Calculated properties

Within r2SCAN, monoclinic MgZn$_{4}$Te$_{2}$Se$_{3}$ (Cm) is found to have a V/N of 25.7 Å³/atom.